crystal, case, functional, remark, result
reaction Al(CH3CH(CH2)CH3)* + H* → Al* + CH3CH(CH3)CH3* on Al-terminated Al3Ti(110), -, harmonic transition-state theory on rev-vdW-DF2, this method missed its lab check on barriers, "lg(kf/s⁻¹) at 200 °C, site-normalised, unit coverages -5.2; lg(kf/s⁻¹) at 300 °C, site-normalised, unit coverages -1.9; lg(kf/s⁻¹) at 400 °C, site-normalised, unit coverages 0.3; log10 of the reverse rate constant in s⁻¹ at 300 °C, per site at unit coverages -2.5"
decomposition of *CH₃OH to *CH₃ and *OH on CO-modified Rh(111) (CO coverage 9.9 nm⁻²), 1.01 nm² cell, harmonic transition-state theory on rev-vdW-DF2, "this method missed its lab check on clean surfaces' barriers; the barrier may be too high, as the path starts above the reactants' lowest state", "log10 of the forward rate coefficient in s⁻¹ at 200 °C -8.1; log10 of the forward rate coefficient in s⁻¹ at 300 °C -4.3; log10 of the forward rate coefficient in s⁻¹ at 400 °C -1.7; log10 of the reverse rate constant in s⁻¹ at 300 °C, per site at unit coverages 0.9; log10(sr) at 300 °C, with sr the reactive sticking coefficient without blocking by the layer -15.6"